Simulation summary

compound & system & method & remark & result \\
\hline
amorphous multicomponent oxide with In, Ga and Zn cations in a mole ratio of 5:1:3 & In atom (neighbours O at 2.06, 2.06, 2.06, 2.09 and 2.25 Å; nearest metal Ga at 3.05 Å), defect-free quenched configuration #6 & r²SCAN & not checked against measurements; a learned potential made the glass & initial-state ΔBE(In 1s) vs. the In mean in the defect-free film -0.17 eV \\
amorphous indium-gallium oxide (3:1 In:Ga) & In atom (bonded to 5 O; 3.80 Å from the defect) at an O vacancy holding one H (charge +1; as H on metal; the missing O was bonded to 4 In; nearest metals In at 2.2 Å, In at 2.3 Å, In at 2.3 Å, In at 2.4 Å and In at 3.6 Å) & r²SCAN & not checked against measurements; a learned potential made the glass; without the cell's charged background, about 0.2 eV higher per unit of positive charge; with the core hole its sign may differ & initial-state ΔBE(In 1s) vs. the In mean in the defect-free film 0.11 eV; ΔE$_B$(In 1s, initial state) with respect to the same site in the defect-free cell -0.15 eV \\
amorphous multicomponent oxide with In, Ga and Zn cations in a mole ratio of 2:1:1 & In atom (with a share of the trapped electrons; neighbours O at 2.12, 2.12, 2.22 and 2.51 Å; nearest metal In at 2.89 Å; 4.39 Å from the defect) at interstitial H (charge -1; as a hydroxyl; nearest metals Zn at 2.6 Å, In at 2.7 Å, In at 3.0 Å, In at 3.1 Å and In at 3.1 Å) & r²SCAN & not checked against measurements; a learned potential made the glass; metals trap two of the electrons, and in HSE06 such forms are almost never as stable as charge +1; includes a lasting rearrangement of the glass; without the cell's charged background, about 0.2 eV higher per unit of positive charge; with the core hole its sign may differ & initial-state ΔBE(In 1s) vs. the In mean in the defect-free film 0.12 eV; ΔE$_B$(In 1s, initial state) with respect to the same site in the defect-free cell -0.12 eV \\
amorphous multicomponent oxide with In, Ga and Zn cations in a mole ratio of 1:3:2 & In atom (with a share of the trapped electrons; neighbours O at 2.15, 2.26, 2.30, 2.37 and 2.62 Å; nearest metal In at 2.90 Å; 2.84 Å from the defect) at interstitial H (charge -1; as a hydroxyl; nearest metals Zn at 2.6 Å, Zn at 2.7 Å, Ga at 2.7 Å, In at 2.8 Å and Ga at 2.9 Å) & r²SCAN & not checked against measurements; a learned potential made the glass; metals trap two of the electrons, and in HSE06 such forms are almost never as stable as charge +1; without the cell's charged background, about 0.2 eV higher per unit of positive charge; with the core hole its sign may differ & initial-state ΔBE(In 1s) vs. the In mean in the defect-free film 0.72 eV; ΔE$_B$(In 1s, initial state) with respect to the same site in the defect-free cell 0.81 eV \\
amorphous indium-zinc oxide (2:1 In:Zn) & In atom (bonded to 5 O; 3.75 Å from the defect) at an O vacancy holding one H (charge +1; as H on metal; the missing O was bonded to 3 In and 1 Zn; nearest metals In at 1.9 Å, In at 2.3 Å, In at 2.3 Å, Zn at 2.7 Å and In at 3.3 Å) & r²SCAN & not checked against measurements; a learned potential made the glass; without the cell's charged background, about 0.2 eV higher per unit of positive charge; with the core hole its sign may differ & initial-state ΔBE(In 1s) vs. the In mean in the defect-free film -0.22 eV; ΔE$_B$(In 1s, initial state) with respect to the same site in the defect-free cell -0.07 eV \\
amorphous multicomponent oxide with In, Ga and Zn cations in a mole ratio of 4:1:1 & In atom (bonded to 5 O; 2.64 Å from the defect) at an O vacancy (charge +2; the missing O was bonded to 2 In and 1 Zn; nearest metals In at 2.3 Å, Zn at 2.4 Å, In at 2.6 Å, Zn at 2.9 Å and In at 3.1 Å) & r²SCAN & not checked against measurements; a learned potential made the glass; without the cell's charged background, about 0.2 eV higher per unit of positive charge; with the core hole its sign may differ & initial-state ΔBE(In 1s) vs. the In mean in the defect-free film 0.11 eV; ΔE$_B$(In 1s, initial state) with respect to the same site in the defect-free cell 0.48 eV \\
amorphous multicomponent oxide with In, Ga and Zn cations in a mole ratio of 3:2:1 & In atom (with a share of the trapped electrons; neighbours O at 2.12, 2.20, 2.21 and 2.34 Å; nearest metal Ga at 2.69 Å; 4.77 Å from the defect) at interstitial H (charge -1; as a hydroxyl; nearest metals Ga at 2.3 Å, In at 2.5 Å, Ga at 2.5 Å, In at 2.6 Å and In at 2.9 Å) & r²SCAN & not checked against measurements; a learned potential made the glass; metals trap two of the electrons, and in HSE06 such forms are almost never as stable as charge +1; includes a lasting rearrangement of the glass; without the cell's charged background, about 0.2 eV higher per unit of positive charge; with the core hole its sign may differ & initial-state ΔBE(In 1s) vs. the In mean in the defect-free film 0.32 eV; ΔE$_B$(In 1s, initial state) with respect to the same site in the defect-free cell 0.17 eV \\
amorphous indium-gallium oxide (1:2 In:Ga) & In atom (bonded to 6 O; 2.61 Å from the defect) at interstitial H (charge +1; as a hydroxyl; nearest metals Ga at 2.3 Å, In at 2.6 Å, In at 2.6 Å, Ga at 2.7 Å and Ga at 2.7 Å) & r²SCAN & not checked against measurements; a learned potential made the glass; without the cell's charged background, about 0.2 eV higher per unit of positive charge; with the core hole its sign may differ & initial-state ΔBE(In 1s) vs. the In mean in the defect-free film 0.19 eV; ΔE$_B$(In 1s, initial state) with respect to the same site in the defect-free cell 0.22 eV \\